DFT results

formula & symmetry & system & theory & minimum interatomic distance r$_{min}$ for Zn-Zn pairs [Å] & d$_{min}$(Zn–W) [Å] & minimum interatomic distance r$_{min}$ for W-W pairs [Å] \\
\hline
W (wolfram) & Im$\bar{3}$m & randomly distributed Zn_W substitutional defects, 6.0 defects per 100 lattice sites & DFT-PBEsol & 2.63 & 2.67 & 2.65 \\